Computed values

When O1-NiO2 (space group P-3m1) is calculated with HSE06+D3, the lattice constant a is 2.761 Å, the density is 4.971 g/cm³, the mean distance to the nearest neighbour is 1.846 Å, the shortest distance from Ni to its first shell of neighbours is 1.846 Å and the longest distance from Ni to its first shell of neighbours is 1.846 Å.